Simulation summary

clean (100)-oriented TiN surface, Mo(CO)6 adsorbed on a full inhibitor layer of diethyl sulfide (bound by Et2S → C2H5S* + C2H5*; 2.2 per nm²), less one molecule per cell,, 1.78 nm² cell, gas at 10 Pa by transition-state theory on optB88-vdW//r²SCAN+rVV10 (remark: not checked against measurements; the inhibitors move aside, over an unknown barrier; with estimated vibrations) → log10 θ_mol,eq (fractional, non-reactive) at 250 °C -4.6
pristine cubic TaN(100), distorted, reaction Ru(acac)3 → Ru(acac)2* + acac* (Ru(acac)3 = tris(acetylacetonato)ruthenium), 1.54 nm² cell by optB88-vdW//r²SCAN+rVV10 (remark: r2SCAN+rVV10 missed its lab check on barriers; crowded by its periodic images; from a constrained structure, not a true saddle; its electronic state is in doubt; the adsorbed molecule has a nearly broken bond; the ideal slab's distortion is peculiar to this cell) → energy barrier with respect to the adsorbed state 0.67 eV